Computed values

When Hf(NMe2)4 adsorbed on bare MgO(100) (undissociated, 0.71 molecules/nm²) is calculated with HSE06-D3//r²SCAN+rVV10 (remark: not checked against measurements), the adsorption energy (negative if bound) is -2.34 eV.